{"compound": "monoclinic ZrO2", "space_group": "P21/c", "system": "Ge on Zr's site, charge -1, spin 1/2, about C1 symmetry, nucleus: O with 1 Ge at 1.84 Å and 2 Zr at 2.07 to 2.17 Å, 1.84 Å from the atom with the most spin", "method": "r²SCAN on HSE06 geometries", "remark": "this charge is never the stable one", "eQV_zz/h at the ¹⁷O nucleus [MHz]": -3.71, "site spin magnetisation (Voronoi-cell integration) [electrons]": 0.076}